Formula, Symmetry, Case, Method, Remark, Result
TiV7O16 (titanium vanadium oxide), "P1, #1", -, WC, -, net spin moment 0.29 Bohr magnetons per atom
Ba4SnP (barium tin phosphide), "P4/mmm, #123", "neutral P vacancy (VP), 24-atom supercell", GGA-PBEsol, -, D(E) averaged from about 0.4 eV below to about 0.4 eV above EF 0.732 states/eV per atom
SrRhGa intermetallic, "P4/nmm, #129", "(101) surface plane, 11.2 Å thick layer", r²SCAN, -, D(E) averaged from about 0.2 eV below to about 0.2 eV above EF 0.752 states/eV per atom
TiAl2Cl8 (titanium aluminum chloride), "C2/c, #15", "neutral Al vacancy (VAl), 44-atom supercell", HSE06+D3(BJ), doubtful, calculated largest energy gap near the Fermi level 1.347 eV
Hf3TaRh2 intermetallic, "P4/mmm, #123", -, GGA-PBEsol, without LO-TO splitting, top zone-centre optical mode 187 cm-1
SnAsTe3, -, "Pb dopant on an As site (PbAs) in a sheet, 1/7 substitution", SCAN+rVV10, "doubtful: the cells may differ in a second way, such as a distortion that only some of them made, so their differences needn't come from the stated change", work function Φ 5.05 eV
NaCu3ZrSe2S2, Cmm2, -, HSE, -, lattice constant a 8.085 angstrom; cell parameter along the b axis 8.608 angstrom; c lattice constant 5.876 angstrom; mass per unit volume 4.279 g/cc; nearest-neighbor distance averaged over all atoms 2.447 angstrom; average distance d_avg from Se to the 5 nearest atoms 2.619 angstrom
Sc2In2GaN5, R-3m, "neutral In-on-Sc antisite, 30-atom cell, from the pure elements", HSE, -, formation energy 4.91 eV
CoPdAs6, C2/m, "neutral O interstitial, 32-atom cell, from the pure elements", GGA-PBEsol, -, formation energy -0.91 eV
CrCo2Ge (chromium cobalt germanide), "Fm-3m, #225", "(110) surface plane, 8.0 Å thick layer", PBEsol+DMFT, -, maximum long-time d-shell magnetic moment in the paramagnetic phase 3.786 μB; maximum instantaneous local moment of a d shell 3.973 μB
Ag3Sn4 intermetallic, "C2/m, #12", "(001) surface plane, 16.6 Å thick layer", DFT-LDA, doubtful, D(E) averaged from about 0.2 eV below to about 0.2 eV above EF 0.397 states/eV per atom
Rh3In3Ga intermetallic, "R-3m, #166", -, HSEsol, -, D(E) averaged from about 0.4 eV below to about 0.4 eV above EF 0.406 states/eV per atom
CaLaPdCu intermetallic, "F-43m, #216", "Lu dopant on a La site (LuLa), 1/8 substitution", HSE, doubtful, substitutional energy 0.05 eV
MgLa2Ga2 intermetallic, "P4/mbm, #127", "Li dopant on a Ga site (LiGa), 1/12 substitution", HSE, -, D(E) averaged from about 0.4 eV below to about 0.4 eV above EF 0.809 states/eV per atom
Sr3TiFe2O9 (strontium titanium iron oxide), "P-3m1, #164", "Ni dopant on a Fe site (NiFe), 1/6 substitution", r²SCAN, doubtful, spin polarization ratio near the Fermi energy 62.32 %
Cs2PbF6 (cesium lead fluoride), "P-3m1, #164", "(10-10) surface plane, 11.1 Å thick layer", HSE, -, γ_surf 0.14 J m⁻²